Calculated properties

I6 Li3 Mo1 in Fm-3m, at 15 GPa
functional: WC
density of states within about 0.2 eV of the Fermi level: 0.523 states/eV per atom

ZrSnSe4, sheet, +4.8% uniaxial strain in its plane, at right angles to a shortest lattice vector
functional: RPBE
density of states within about 0.2 eV of the Fermi level: 0.233 states/eV per atom
energy relative to the unstrained cell: 13.39 meV/atom
uniaxial stress, positive in tension: 2.045 N/m

Nb1 Sc1 Ti6 in P-6m2
functional: PBEsol
density of states within about 0.2 eV of the Fermi level: 1.121 states/eV per atom

Cu1 Ni1 Ru1 in I4mm
functional: LAK
density of states within about 0.2 eV of the Fermi level: 1.132 states/eV per atom
mean Fermi velocity: 3.017 10⁵ m/s

N1 W1 in F-43m
functional: PBEsol
density of states within about 0.2 eV of the Fermi level: 0.917 states/eV per atom
mean Fermi velocity: 4.706 10⁵ m/s
energy relative to the P63mc structure: 472.0 meV/atom

Co2 Fe3 Ni1 in P4/mmm, +0.5% biaxial strain parallel to (100)
functional: PBE
density of states within about 0.2 eV of the Fermi level: 1.046 states/eV per atom
spin polarisation near the Fermi level: -71.31 %
largest spin moment on one atom: 2.793 μB
energy relative to the unstrained cell: 0.093 meV/atom
mean in-plane stress, positive in tension: 0.482 GPa

Ru2 Ti1 W1 in P4/mmm
functional: PBEsol
density of states within about 0.2 eV of the Fermi level: 0.720 states/eV per atom
mean Fermi velocity: 4.512 10⁵ m/s
shear modulus (Hill average): 113.3 GPa
Young's modulus (Hill average): 299.6 GPa
elastic constant C11: 472.6 GPa
elastic constant C12: 143.8 GPa

ordered Ta0.75Nb0.25C in R-3m, -1.5% biaxial strain parallel to (0001)
functional: LDA
density of states within about 0.2 eV of the Fermi level: 0.325 states/eV per atom
mean in-plane stress, positive in tension: -10.18 GPa

ordered Hf0.5Ti0.5N in P4/mmm
functional: r²SCAN
density of states within about 0.2 eV of the Fermi level: 0.389 states/eV per atom
mean Fermi velocity: 7.749 10⁵ m/s

B2 Ir1 Mn1 P2 in P1
functional: PBE
remark: doubtful
density of states within about 0.2 eV of the Fermi level: 0.188 states/eV per atom

ZrSnAs2I2 in P2/m, +3% biaxial strain in the (100) plane, other dimensions held
functional: PBE+D3(BJ)
density of states within about 0.2 eV of the Fermi level: 0.636 states/eV per atom
mean in-plane stress, positive in tension: 1.400 GPa

Ge1 Si5 V1 W2 in I4mm
functional: PW91
density of states within about 0.2 eV of the Fermi level: 0.287 states/eV per atom

Li2 Nb1 Os1 S6 in R3
functional: LDA
density of states within about 0.2 eV of the Fermi level: 0.649 states/eV per atom

body-centered cubic Ti
functional: LDA (VWN)+SOC
density of states within about 0.2 eV of the Fermi level: 2.171 states/eV per atom
mean Fermi velocity: 3.125 10⁵ m/s

Ag1 Sc1 in P4/nmm
functional: r²SCAN
density of states within about 0.2 eV of the Fermi level: 1.341 states/eV per atom
mean Fermi velocity: 1.523 10⁵ m/s

B31 NiSi, +2.4% biaxial strain parallel to (100)
functional: PBE
density of states within about 0.2 eV of the Fermi level: 0.310 states/eV per atom
energy relative to the unstrained cell: 11.83 meV/atom
mean in-plane stress, positive in tension: 6.326 GPa

RbAgCuBr4 in I-4m2
functional: PBE
density of states within about 0.2 eV of the Fermi level: 0.191 states/eV per atom

Cu1 Mg1 O2 in P-6m2
functional: PBE
density of states within about 0.2 eV of the Fermi level: 0.455 states/eV per atom
mean Fermi velocity: 2.890 10⁵ m/s

Ge1 Ni2 in P63/mmc, -1% biaxial strain parallel to (0001)
functional: PBE
density of states within about 0.2 eV of the Fermi level: 0.624 states/eV per atom
energy relative to the unstrained cell: 3.339 meV/atom
mean in-plane stress, positive in tension: -4.148 GPa

C7 Ge1 Sn2 in Imm2
functional: LDA
density of states within about 0.2 eV of the Fermi level: 0.132 states/eV per atom

Cu1 Ti1 in R-3m
functional: PBE
density of states within about 0.2 eV of the Fermi level: 1.229 states/eV per atom

C3 Ge1 Sn4 in P3m1, ε_biax = +1.5% in the (11-20) plane, all other strains zero
functional: r²SCAN
density of states within about 0.2 eV of the Fermi level: 0.258 states/eV per atom

Mo5 Ta1 in P2/m
functional: SCAN
density of states within about 0.2 eV of the Fermi level: 0.452 states/eV per atom

ordered Cd0.5Hg0.5Te in P-6m2, at 1 GPa
functional: LDA
remark: doubtful
density of states within about 0.2 eV of the Fermi level: 0.271 states/eV per atom

δ-TaNi3, +0.5% [001] uniaxial strain
functional: PBEsol
density of states within about 0.2 eV of the Fermi level: 0.633 states/eV per atom

N4 Nb1 Ta2 Ti1 in P2/m, at 3 GPa
functional: PBE
density of states within about 0.2 eV of the Fermi level: 0.429 states/eV per atom

ordered Sn0.1Ge0.9 in Imm2
functional: GFN1-xTB (tight binding)
density of states within about 0.2 eV of the Fermi level: 0.027 states/eV per atom
shear modulus (Hill average): 31.44 GPa
Young's modulus (Hill average): 81.90 GPa

N1 V1 in P63mc, in the AlN lattice
functional: optB88-vdW
density of states within about 0.2 eV of the Fermi level: 0.878 states/eV per atom
mean Fermi velocity: 3.006 10⁵ m/s

Mn1 P1 Sb1 V1 in P3m1, at 2 GPa
functional: PBEsol
density of states within about 0.2 eV of the Fermi level: 0.571 states/eV per atom
spin polarisation near the Fermi level: -30.92 %
largest spin moment on one atom: 1.992 μB

C1 Hf1 Si1 W1 in R3m, ε_biax = -3% in the (0001) plane, all other strains zero
functional: rSCAN
density of states within about 0.2 eV of the Fermi level: 0.456 states/eV per atom
mean Fermi velocity: 4.218 10⁵ m/s

Co4 Fe5 Ni1 in Cmmm, +2.4% biaxial strain parallel to (001)
functional: PBEsol
density of states within about 0.2 eV of the Fermi level: 0.988 states/eV per atom
spin polarisation near the Fermi level: -72.20 %
largest spin moment on one atom: 2.713 μB
mean in-plane stress, positive in tension: 3.766 GPa

ordered Sn0.25Ge0.75 in P-4m2
functional: PW91
density of states within about 0.2 eV of the Fermi level: 0.071 states/eV per atom